{"compound": "Ru(cyclo[C(CHCH3)CHCHCHCH]) adsorbed on Ru(0001)", "method": "RPBE//rev-vdW-DF2", "remark": "the same calculation in rev-vdW-DF2 missed its lab check", "formation energy (against Ru(s), CH4(g) and H2(g)) [eV]": 9.09}
{"compound": "amorphous InGaZnO4 with one O atom replaced by Cl", "system": "at an O site with original bond lengths of 1.83 and 1.85 Å (Ga–O) and 1.96 Å (Zn–O), E_F at the CBM, relative to ½Cl2 and ½O2", "method": "HISS", "remark": "a learned potential made the glass; not checked against measurements; one site in one model", "formation energy (charge +1) [eV]": 2.42}
{"compound": "CH3CH(CH3)O on the mixed nitrogen/titanium-terminated TiN (100) surface", "method": "rev-vdW-DF2", "remark": "this method missed its lab check", "formation energy (against CH4(g), H2O(g) and H2(g)) [eV]": 0.84}
{"compound": "Si(CH3)2(OC(CH3)(CHC(CH3)(O))) on Mo(110)", "method": "optB88-vdW//rev-vdW-DF2", "remark": "the same calculation in rev-vdW-DF2 missed its lab check", "formation energy (against CH4(g), H2O(g), SiH4(g) and H2(g)) [eV]": 1.75}